DFT results

## Ti$_2$CN (R$\bar{3}$m), (0001) in-plane biaxial strain of +2.25%, no out-of-plane cell relaxation
AM05 results
near-Fermi-level density of states (DOS, window half-width ≈ 0.2 eV): 0.327 states/eV per atom
mean magnitude of the group velocity on the Fermi surface: 5.944 10⁵ m/s